Mg substituting for Co at the Si-terminated CoSi2(111)/bilayer graphene coincidence interface, 1.10 nm² per solute atom, 3:7 coincidence of surface unit cells, 10.9° in-plane rotation, strain in graphene of 0.1% and 0.1% / RPBE+D4 (remark: not checked against measurements; an idealized interface, with no sites tried inside the graphene; its dispersion energy is unsure; its electronic state is unsure; the solute relaxes over 1 Å off that site) / segregation energy from its most stable form, off the lattice sites beside an empty Co site, in bulk CoSi2 (negative if bound) (most stable site): -3.34 eV